compound	theory	remark	shortest bond from adsorbate W to surface W [Å]	shortest bond from adsorbate Cl to surface W [Å]	shortest bond from adsorbate O to surface W [Å]	W-Cl bond length within the adsorbate [Å]	W-O bond length within the adsorbate [Å]	O-H bond length within the adsorbate [Å]
WO(OH)Cl2 adsorbate on W(110)	rev-vdW-DF2	some starts fell apart, so it may be short-lived	2.58	2.50	1.95	2.44	1.90	0.97